DFT results

| Compound | Space group | Method | Magnetic moment [μ_B/atom] |
|---|---|---|---|
| orthorhombic Ti3CBi | #63 | DFT-r2SCAN | 0.00 |
| trigonal NiPtSn2 | #164 | DFT-r2SCAN | 0.00 |